anatase TiO$_2$ supercell of 16 formula units with 1 Be substituting for Ti and 2 F for O, most stable configuration found, cell and ions fully relaxed, P1 symmetry, ideal anatase axes (a ≤ b), single-domain response at fixed strain, T = 0 K; DFT-PBEsol (remark: the same calculation in r2SCAN+rVV10 missed its lab check; the cell is polar, so this may be a frozen ferroelectric's response); large-signal permittivity along b over ±1 MV/cm 59.8; b-axis induced polarization at E = 1 MV/cm (stiffer bias polarity) 5.16 μC cm⁻²; energy storage density at 1 MV/cm along b, in the stiffer direction 2.55 J/cm³; b-axis polarization induced by a 1 MV/cm field of the softer polarity 5.24 μC cm⁻²; b-axis energy storage density (ESD) at 1 MV/cm in the softer sense 2.61 J/cm³
orthorhombic Pbca (antipolar) ZrO$_2$ doped with Sn at a 3.12% cation-site fraction and made O-deficient by uncompensated vacancies on 3.12% of O sites, fully relaxed, single Zr$_{31}$SnO$_{62}$ SQS; DFT (LDA) (remark: not checked against measurements); shortest cell edge in the pseudocubic setting 4.967 Å; second-longest pseudocubic lattice parameter 5.047 Å; longest pseudocubic lattice parameter 5.215 Å
HF adsorbed on Ni/Si-terminated NiSi(010) (axes b < a < c); rev-vdW-DF2; d(F–H) in the adsorbate 0.95 Å
InGaZnO$_4$ in the amorphous phase, O atom (bonded to 1 In and 2 Ga; 3.06 Å from the defect) at an O vacancy (charge 0; the missing O was bonded to 3 In and 1 Ga; nearest metals In at 1.8 Å, In at 2.0 Å, In at 2.2 Å, Ga at 2.4 Å and Ga at 3.3 Å); HSE06 on r2SCAN geometries (remark: such values missed their lab check; a learned potential made the glass); C_Q(¹⁷O) 5.44 MHz
the gas-phase dissociation IrBr2 → IrBr + Br; CCSD(T)//ωB97X-D3(BJ) (remark: not checked against measurements; includes a large, rough spin-orbit shift); 0 K bond dissociation energy 3.41 eV
cubic Cu [Fm$\bar{3}$m, no. 225], cleavage along a (111) plane doped with Al at Cu sites, 4.52 Al atoms/nm² (1 per 4 primitive surface cells), charge-neutral supercell, cleaved between atomic layers 2.06 Å apart; DFT-r2SCAN; normal traction T$_n$ at rigid opening δ = 0.25 Å 18.4 GPa; normal traction T$_n$ at rigid opening δ = 0.45 Å 21.7 GPa; normal traction T$_n$ at rigid opening δ = 0.65 Å 20.6 GPa; normal traction T$_n$ at rigid opening δ = 0.9 Å 17.0 GPa; normal traction T$_n$ at rigid opening δ = 1.4 Å 9.99 GPa; normal traction T$_n$ at rigid opening δ = 2.2 Å 3.40 GPa
adsorbate-free Ru(0001), surface Ru atom (bonded to 9 Ru, and to N of the adsorbate; 0.1 Å above the adsorbate-free surface's top heavy atom; one of 2 alike) beside intact adsorbed Sn(NMe2)4, adsorbed at an areal density of 0.99/nm²; r2SCAN ΔSCF on r2SCAN+rVV10 geometries (remark: its lab check passed, but had no case like this; partly dissociated, with a bond stretched by over 18%; at best metastable, as a reacted form is lower); BE(Ru 3d5/2) relative to the Fermi edge with single-line experimental calibration 279.85 eV; Ru 3d5/2 CLS relative to the substrate component -0.14 eV; initial-state contribution to the Ru 3d5/2 core-level shift relative to the substrate peak -0.11 eV; relaxation contribution to the Ru 3d5/2 chemical shift with respect to the substrate peak -0.03 eV
amorphous In-Ga-Zn oxide (In:Ga:Zn = 2:1:2), O atom (neighbours In at 2.05 Å (which has 4 O), Zn at 2.06 Å (4 O), In at 2.16 Å (5 O), In at 2.38 Å (6 O); 2.68 Å from the defect) at interstitial H (charge 0; as H on metal; nearest metals Zn at 1.7 Å, Ga at 3.0 Å, Zn at 3.4 Å, In at 3.4 Å and In at 3.5 Å); HSE06 on r2SCAN geometries (remark: a learned potential made the glass; the structure isn't a minimum in HSE06; this form is never the stable one in HSE06); ¹⁷O isotropic hyperfine coupling constant -32.5 MHz; principal ¹⁷O hyperfine coupling constant of smallest magnitude -18.7 MHz; principal ¹⁷O HFCC (middle in magnitude) -18.7 MHz; principal ¹⁷O hyperfine coupling constant of largest magnitude -60.1 MHz
short-circuited NbN(111)/HfO$_2$(001)/NbN(111) capacitor with a polar Pca2_1 film and N-terminated electrodes, 8 cation planes thick, rock-salt NbN strained to fit the film, abrupt single-domain model, polarization counted from cubic fluorite, at the interface that the polarization points toward; r2SCAN+rVV10 (remark: not checked against measurements; an electrode reconstructed; the film reconstructed here); interface distance d from the film's terminal cations to the electrode's first atomic layer 2.05 Å; buckling of the interfacial electrode plane 0.28 Å; σ$_{Bader}$ (electrode half next to the interface) -2.88 e/nm²; average atoms-in-molecules (AIM) charge q(O) of the film's outermost oxygen -1.25 e; maximum height of the film's O atoms above its outermost cation plane 0.38 Å
rhombohedral MoS$_2$, Ga replacing Mo; r2SCAN+rVV10; Q$_{Bader}$(Ga), q = 0 1.30 e; Q$_{Bader}$(Ga), q = -1 1.30 e; Q$_{Bader}$(Ga), q = -2 1.31 e; Q$_{Bader}$(Ga), q = -3 1.32 e
cubic Al$_3$Sc [Pm$\bar{3}$m, no. 221], Sc substituting for Al at the (111) coherent twin boundary, mirror-type twin boundary; PBEsol on rescaled r2SCAN geometries (VASP) (remark: not checked against measurements); E$_{seg}$ at the site nearest the fault plane, negative for binding 0.020 eV; segregation energy at the lowest-energy site near the fault (negative = bound) -0.075 eV
OH/4H-SiC(0001) (1 ML, Si on-top sites), band of the bend of OH bonded to Si (the lower in wavenumber of 2 such; 11 modes per cell), 1.0 nm² supercell; r2SCAN+rVV10 (remark: an idealized termination); harmonic frequency ω of the band's lowest-frequency mode 988 cm⁻¹; harmonic wavenumber of the highest mode in the band 1022 cm⁻¹
gaseous Sn(SiMe3)Cl3, name: trichloro(trimethylsilyl)tin; ωB97M-V//ωB97X-D3(BJ); Cl 3p character of the excess-electron orbital in the relaxed anion 34 %; Sn 5p character of the excess-electron orbital in the relaxed anion 30 %; Sn 5s character of the excess-electron orbital in the relaxed anion 24 %; Si 3p character of the excess-electron orbital in the relaxed anion 4 %; rms radius of the added electron's orbital at the anion equilibrium geometry 2.3 Å
O atom elimination from AlOCl upon gas-phase electron capture to leave the AlCl⁻ anion; B2GP-PLYP-D3(BJ)//ωB97X-D3(BJ) (remark: not checked against measurements); thermodynamic energy threshold E$_{thr}$ at 0 K 4.28 eV
porous organosilicate glass (SiCOH) with a CH3:Si ratio of 2:3 (Si$_{27}$C$_{18}$O$_{45}$H$_{54}$ model), reaction Si-O + H2O → Si-OH + H-O of one molecule with one Si-O bond, one site selected for low final-state energy, d(Si–O) = 1.63 Å, ∠Si–O–Si = 160°, attacked Si with 3 O and 1 C neighbors, leaving O with 2 Si; rev-vdW-DF2 on r2SCAN+rVV10 geometries (remark: barely checked against measurements; the glass is a bond-switching model; probably about 0.2 eV too low, to judge by coupled cluster on molecules); transition-state energy relative to the gas-phase molecule and pristine glass 1.33 eV; E$_{act}$ with respect to the molecule's most favorable state next to the bond 1.55 eV
gas-phase dissociation ZnMe(GeH3) → Zn(GeH3) + CH3; B2GP-PLYP-D3(BJ)//ωB97X-D3(BJ) (remark: not checked against measurements); 0 K bond dissociation energy 2.92 eV
the reaction N2O* → N2* + O* on Co(0001); optB88-vdW//rev-vdW-DF2 (remark: the same calculation in rev-vdW-DF2 missed its lab check); transition-state energy relative to the adsorbed reactant 0.04 eV; saddle-point energy with respect to the gaseous reactant -0.78 eV
neutral Ge atom interacting with a neutral Bi atom in vacuum, minimum-energy electronic state among those found; scalar-relativistic r2SCAN; energy of the next electron configuration found above the lowest at 2.2 Å separation 0.32 eV
dried a-SiO$_2$ with strained, exposed Si sites and 1.4 free OH/nm², reaction [C6H5N]H* + MoCl5 → [C6H5N]MoCl4* + HCl at a full inhibitor layer of aniline (bound by aniline → C6H6N* + H*; 1.4 per nm²), less one molecule per cell,, lateral cell area 1.45 nm², under 10 Pa of gas; transition-state theory on rev-vdW-DF2//r2SCAN+rVV10 (remark: not checked against measurements; one patch of a glass that a learned potential made; the slab has a lower form; with estimated vibrations); log10 of the net turnover frequency in s⁻¹ at 250 °C, neglecting competing reactions -11.1; log10 of the net turnover frequency in s⁻¹ at 400 °C, neglecting competing reactions -8.7; log10 of the net turnover frequency in s⁻¹ at 550 °C, neglecting competing reactions -7.2
F⁻-induced cleavage of the Ge–O bond in a GeF$_3$-OSiH$_3$ cluster representing the oxide of SiGe in water, plus 3 explicit H2O, etchant conc. 1 M, proceeding associatively on a path other than the lowest found; LC-ωPBE-D3(BJ)/SMD//B3LYP-D4 (remark: this method missed its lab check; rough, as a constrained structure stands in for a saddle); maximum Gibbs energy rise from the reactants or any minimum to a later transition state at 25 °C 42.5 kJ mol⁻¹
bare wurtzite ZnO(10-10), C atom (in C2H6N; bonded to 3 H and N; C-N 1.42 Å) of the adsorbed product of the step Hf(NMe2)4 → Hf(NMe2)3* + NMe2*, coverage 0.75 per nm²; HSE06 ΔSCF on r2SCAN+rVV10 geometries (remark: its lab check passed, but had no case like this; the product may have lower forms); C 1s binding energy (referenced to the vacuum level of the adsorbate-free surface, calibrated to one measured line) 290.38 eV
HMe-amd adsorbed on Ir(111), HMe-amd: N,N'-dimethylacetamidine; optB88-vdW//rev-vdW-DF2 (remark: the same calculation in rev-vdW-DF2 missed its lab check); ΔE$_{ads}$ (negative for stable adsorption) -2.17 eV; E$_{form}$ (ref. CH$_4$(g), NH$_3$(g), H$_2$(g)) 2.32 eV
Si$_3$N$_4$ glass, one H2 molecule, single-cell bottleneck, center-to-nearest-atom distance 1.38 Å in the pristine glass, closest approach 1.92 Å between H and N; rev-vdW-DF2 on r2SCAN+rVV10 geometries (remark: not checked against measurements; a learned potential made the glass; for the intact gas, which may also react with the glass; the gas reacts beyond the saddle); overall permeation barrier along the optimal minimum-energy path (MEP) through the glass, referenced to the isolated gas species 2.68 eV; E$_{TS}$ − E$_{min}$ for diffusion (TS: highest point of the easiest path through the glass, min: lowest-energy site) 2.60 eV
O vacancy with 2 added H atoms near the amorphous Al$_2$O$_3$/amorphous InGaZnO$_4$ interface, 1.4 Å deep in a-Al$_2$O$_3$, measured from interface 2; DFT-HSE06 (remark: one site in one model; the passivant doesn't stay bonded at the defect; includes a wider rearrangement of the stack; an unsure charge correction; this method missed its lab check); thermodynamic transition level ε(+4/+2) relative to the valence band maximum of amorphous InGaZnO$_4$ 2.48 eV